Computed values

We ran HISS on O-deficient site (V_O) with added S close to the a-HfO₂/a-In₂O₃ interface (at a depth of 2.0 Å in amorphous HfO₂ from interface 1) (remark: one site in one model; a lower state of another sort isn't counted; a lower structure may be missing; includes a wider rearrangement of the stack; not checked against measurements) and found that its passivation reaction energy with bulk orthorhombic S₈ as atom reservoir (exothermic if negative), Fermi level at midgap of amorphous In₂O₃ is -4.06 eV and its energy of the passivation reaction with H₂S that releases H₂ (negative = exothermic), EF at midgap of amorphous In₂O₃ is -3.56 eV.